First-principles data

Crystal; Case; Method; Remark; Result
hydroxylated α-cristobalite SiO₂(101) (single silanols, 4.9 OH/nm²); "Si atom (in C3H11HfO3Si; bonded to O and 3 C) of the adsorbed product of the step Hf-O-H* + SiMe3(NMe2) → Hf-O-SiMe3* + HNMe2 (earlier: HfCl4 binds at O-H and loses Cl as HCl, then H2O replaces the grafted group's Cl with OH, releasing HCl (three times)), coverage 0.61 per nm²"; r²SCAN+rVV10; the product may have lower forms; "Si-O bond distance 1.66 Å; minimum Si–C bond length 1.86 Å; d_max(Si–C) 1.87 Å; vertical position with respect to the top non-H surface atom prior to adsorption 2.5 Å"
Si(100)-2×1 surface saturated with H–Si–Si–OH dimers, all oriented the same way within a row; "surface Si atom (bonded to O and 2 Si, and to F of the adsorbate; 1.5 Å below the adsorbate-free surface's top heavy atom) beside reacted F2 (split into 2 × F (on Si)), coverage 0.85 per nm²"; r²SCAN+rVV10; other products may be lower; "Si-O bond distance 1.64 Å; d(Si–Si) 2.34 Å; surface–adsorbate Si–F bond length 1.61 Å"